Simulation summary

r2SCAN+rVV10 predicts that Ge3Te2Se (P3m1) has a n(Ge 4s) per atom summed over filled states of 1.9, a centroid of the occupied Ge 4s PDOS (E_VBM = 0) of -7.46 eV, a n(Ge 4p) per atom summed over filled states of 2.1, a n(Te 5s) per atom summed over filled states of 1.8, a centroid of the occupied Te 5s PDOS (E_VBM = 0) of -11.62 eV and a n(Te 5p) per atom summed over filled states of 4.1.
DFT-r2SCAN gives AlS (Pnnm) a n(Al 3p) per atom summed over filled states of 1.7, a n(S 3p) per atom summed over filled states of 4.7 and a centroid of the occupied S 3p PDOS (E_VBM = 0) of -3.48 eV.
DFT-r2SCAN predicts that AuZnAg2F6 (P-1) has a n(F 2p) per atom summed over filled states of 5.7 and a centroid of the occupied F 2p PDOS (E_VBM = 0) of -4.11 eV.
DFT-r2SCAN gives LaCs3Te2O9 (P63/mmc) a n(Cs 5p) per atom summed over filled states of 5.9, a centroid of the occupied Cs 5p PDOS (E_VBM = 0) of -6.12 eV, a n(La 5d) per atom summed over filled states of 1.2, a centroid of the occupied La 5d PDOS (E_VBM = 0) of -3.02 eV, a n(La 4f) per atom summed over filled states of 0.2 and a centroid of the occupied La 4f PDOS (E_VBM = 0) of -1.79 eV.
r2SCAN+rVV10 gives Pb2Cs6O5 (P-1) a n(Cs 5p) per atom summed over filled states of 5.9, a centroid of the occupied Cs 5p PDOS (E_VBM = 0) of -8.32 eV, a n(Pb 6s) per atom summed over filled states of 1.5, a centroid of the occupied Pb 6s PDOS (E_VBM = 0) of -6.27 eV, a n(Pb 6p) per atom summed over filled states of 1.5 and a centroid of the occupied Pb 6p PDOS (E_VBM = 0) of -1.83 eV.
DFT-r2SCAN predicts that TlPF6 (R-3) has a n(Tl 6s) per atom summed over filled states of 2.0, a centroid of the occupied Tl 6s PDOS (E_VBM = 0) of -0.66 eV, a n(Tl 6p) per atom summed over filled states of 0.3, a centroid of the occupied Tl 6p PDOS (E_VBM = 0) of -3.64 eV, a n(P 3p) per atom summed over filled states of 0.8 and a centroid of the occupied P 3p PDOS (E_VBM = 0) of -6.16 eV.
r2SCAN+rVV10 gives C17H14CuN3S (P-1) a n(N 2p) per atom summed over filled states of 3.5, a centroid of the occupied N 2p PDOS (E_VBM = 0) of -4.94 eV, a n(H 1s) per atom summed over filled states of 0.7, a centroid of the occupied H 1s PDOS (E_VBM = 0) of -6.66 eV, a n(Cu 3d) per atom summed over filled states of 9.7 and a centroid of the occupied Cu 3d PDOS (E_VBM = 0) of -1.38 eV.
r2SCAN+rVV10 gives VTlCs2Se4 (I-42m) a n(Cs 5p) per atom summed over filled states of 6.0, a centroid of the occupied Cs 5p PDOS (E_VBM = 0) of -7.80 eV, a n(Tl 6s) per atom summed over filled states of 1.8, a centroid of the occupied Tl 6s PDOS (E_VBM = 0) of -3.95 eV, a n(Tl 6p) per atom summed over filled states of 1.1 and a n(V 3d) per atom summed over filled states of 3.7.
DFT-r2SCAN predicts that Ca8Ni2Zn (Cm) has a n(Ni 3d) per atom summed over filled states of 9.2, a band center ε_3d − EF of occupied Ni states of -1.40 eV, a n(Zn 3d) per atom summed over filled states of 10 and a band center ε_3d − EF of occupied Zn states of -7.15 eV.
DFT-r2SCAN predicts that In3La2 (Fdd2) has a n(La 5d) per atom summed over filled states of 2.1, a band center ε_5d − EF of occupied La states of -1.56 eV, a n(La 4f) per atom summed over filled states of 0.1, a band center ε_4f − EF of occupied La states of -1.06 eV, a n(In 5s) per atom summed over filled states of 1.1 and a band center ε_5s − EF of occupied In states of -5.37 eV.
DFT-r2SCAN gives EuBiO2F (P21/m) a n(Eu 5d) per atom summed over filled states of 0.8, a band center ε_5d − EF of occupied Eu states of -5.65 eV, a n(Eu 4f) per atom summed over filled states of 6.6, a band center ε_4f − EF of occupied Eu states of -0.55 eV, a n(Bi 6s) per atom summed over filled states of 1.7 and a band center ε_6s − EF of occupied Bi states of -11.01 eV.
DFT-r2SCAN predicts that GaRu3Y4 (P4/mmm) has a n(Ga 4p) per atom summed over filled states of 2.2 and a band center ε_4p − EF of occupied Ga states of -2.19 eV.
DFT-r2SCAN gives SnNi2Lu6 (Immm) a n(Sn 5s) per atom summed over filled states of 1.3, a band center ε_5s − EF of occupied Sn states of -8.02 eV, a n(Sn 5p) per atom summed over filled states of 3.1 and a band center ε_5p − EF of occupied Sn states of -2.72 eV.
DFT-r2SCAN gives La3Cu4As4O2 (I4/mmm) a n(La 5d) per atom summed over filled states of 1.6, a band center ε_5d − EF of occupied La states of -3.38 eV, a n(La 4f) per atom summed over filled states of 0.2, a band center ε_4f − EF of occupied La states of -2.47 eV, a n(Cu 3d) per atom summed over filled states of 9.7 and a band center ε_3d − EF of occupied Cu states of -3.10 eV.
r2SCAN+U+rVV10 gives FeRb4TeCl12 (P4/mmm) a n(Rb 4p) per atom summed over filled states of 6.0, a band center ε_4p − EF of occupied Rb states of -9.02 eV, a n(Fe 3d) per atom summed over filled states of 5.8, a band center ε_3d − EF of occupied Fe states of -5.75 eV, a n(Te 5s) per atom summed over filled states of 1.8 and a band center ε_5s − EF of occupied Te states of -11.66 eV.
r2SCAN+U gives Ni2AgRb3F9 (C2/m) a n(F 2p) per atom summed over filled states of 5.7 and a centroid of the occupied F 2p PDOS (E_VBM = 0) of -2.88 eV.